Formula & Symmetry & System & Functional & Energy of formation [eV per atom] \\
\hline
Pt3P4 & P1 & - & r2SCAN+rVV10 & -0.63 \\
Si$_2$Se$_3$ & C2, #5 & - & r2SCAN+rVV10 & -0.42 \\
Fe$_7$IrO$_{12}$ & R3, #146 & - & r2SCAN+U & -1.56 \\
K$_4$Fe$_3$BO$_8$ & Cc, #9 & - & r2SCAN+U & -1.89 \\
CaAuO2 & Pmmm & no spin & r2SCAN & -1.74 \\
BeCN$_2$ & Pbcm, #57 & - & r2SCAN & -0.59 \\
SrZn$_2$MoN$_4$ & P4/nmm, #129 & - & r2SCAN & -0.42 \\
BaFeAs$_2$ & Imm2, #44 & - & r2SCAN & -0.76 \\
TiSiOF$_6$ & P2$_1$, #4 & - & r2SCAN+rVV10 & -3.48 \\
KMnGa$_3$ & Pm$\bar{3}$m, #221 & - & r2SCAN & -0.05 \\
Mg$_2$ZrAu & Pmc2$_1$, #26 & - & r2SCAN & -0.35 \\
MoSbS$_4$ & P$\bar{1}$, #2 & - & r2SCAN+rVV10 & -0.58 \\
In$_2$CrTe$_4$ & P$\bar{3}$m1, #164 & - & r2SCAN+rVV10 & -0.40 \\
Ni$_2$RhPd$_2$ & R$\bar{3}$m, #166 & - & r2SCAN & 0.02 \\
ZrB3 & P-62m & - & r2SCAN & -0.51 \\
Ti$_2$O$_3$(SO$_4$) & C2, #5 & - & r2SCAN+rVV10 & -2.53 \\
AuGaSiF$_6$ & P1, #1 & - & r2SCAN & -2.70 \\
Zr$_2$O$_2$Te & I4/mmm, #139 & - & r2SCAN & -2.54 \\
Hg$_2$MnF$_6$ & P2/c, #13 & - & r2SCAN+U+rVV10 & -2.06 \\
Bi$_2$CoTe$_5$ & C2, #5 & - & r2SCAN+rVV10 & -0.19 \\
ScRhCu$_2$ & Pma2, #28 & spin-restricted & r2SCAN & -0.47 \\
LuSbO$_4$ & Pnnm, #58 & spin-restricted & r2SCAN & -2.53 \\
Ti$_3$VO$_5$ & Cm, #8 & - & r2SCAN & -2.85 \\
Ag$_3$PdGaO$_4$ & P31m, #157 & - & r2SCAN & -0.73 \\